Simulation summary

Formula  Space group  Case  Theory  Remark  Result
bare Ru(0001)  -  band of the Ru-O stretch of O bonded to Ru (one mode per cell) at the reacting site after the step RuO4 → RuO3* + O*, 1.0 nm² cell  rev-vdW-DF2  such values missed their lab check in r2SCAN+rVV10; the product may have lower forms  harmonic wavenumber 926 cm-1
tetragonal TiBaO3  -  W(i) defect  r2SCAN  the perfect host is probably unstable at 0 K; the guest may have taken a host atom's site; this charge state isn't settled  distance from the W atom to its nearest neighbour, O (charge 0) 2.02 Å
amorphous In-Ga-Zn oxide (In:Ga:Zn = 2:3:1)  -  Ga atom (neighbours O at 1.82, 1.83, 1.83 and 1.89 Å; nearest metal Ga at 3.31 Å; 2.41 Å from the defect) at interstitial H (charge +1; as a hydroxyl; nearest metals Ga at 2.4 Å, Ga at 2.5 Å, Ga at 3.2 Å, Ga at 3.2 Å and In at 3.5 Å)  LAK on r²SCAN geometries  such values missed their lab check; a learned potential made the glass; includes a lasting rearrangement of the glass  quadrupole coupling C_Q of ⁷¹Ga 11.7 MHz; field-gradient asymmetry η 0.60
vitreous AlN  -  reaction Al-N + CH3OH → Al-OCH3 + H-N of one molecule with one Al-N bond, at one 1.89 Å bond picked as typical, with the attacked Al bonded to 4 N, and the leaving N to 4 Al at angles of 100°, 121° and 122° to the bond  r²SCAN+rVV10  this method missed its lab check on reaction energies; a learned potential made the glass; other bonds change too; the search is unsure in glasses with a metal; the molecule falls apart with no barrier; the attacked bond doesn't fully break  reaction energy (from the free gas and the empty glass, negative if favourable) 5.14 eV
P4̅m2 InAlP2 with S at 1.4×10²¹ cm⁻³ on 6.25% of P sites  -  ordered alloy, periodic array of neutral dopants, at the undoped r2SCAN lattice, no spin-orbit coupling  r2SCAN  not checked against measurements  shift on doping of the lowest level into which the conduction band edge splits -0.228 eV; spectral weight of the lowest level into which the conduction band edge splits 38 %; shift on doping of the second-lowest level into which the conduction band edge splits 0.036 eV; spectral weight of the second-lowest level into which the conduction band edge splits 50 %; shift on doping of the third-lowest level into which the conduction band edge splits 0.088 eV; spectral weight of the third-lowest level into which the conduction band edge splits 9 %
orthorhombic-phase (100) Hf0.5Zr0.5O2 on top of a-SiO2  -  O atom (bonded to 2 Zr at 2.06 to 2.22 Å and 2 Hf at 2.11 to 2.38 Å; 2.7 Å from the defect's centre; 2.9 Å into the orthorhombic Hf0.5Zr0.5O2 from the interface) at an O vacancy (charge +2; 4.5 Å into the orthorhombic Hf0.5Zr0.5O2 from the interface) in a stack  HSE06 ΔSCF  atoms' shifts narrowly missed their lab check; one small model of the interface; the alloy is an ordered stand-in  core-level O 1s binding-energy shift (relative to the same atom without the defect) 0.60 eV
bond cleavage in adsorbed SiClF yielding SiF* + Cl* on the Mo/Si termination of tetragonal MoSi2(110)  -  -  rev-vdW-DF2  not checked against measurements  reaction energy (each species adsorbed separately) -0.18 eV
InAlP2  P-4m2  Pb on In's site  DD-RSH-CAM  this method missed its lab check on levels  zero phonon line (hole capture at charge 0) 1.63 eV; relaxation energy (hole capture at charge 0) 0.25 eV; mean phonon energy (hole capture at charge 0) 37 meV; lower bound on the Huang Rhys factor (hole capture at charge 0) 6.8; classical barrier to nonradiative capture (hole capture at charge 0) 1.87 eV; emission peak if radiative (hole capture at charge 0) 1.37 eV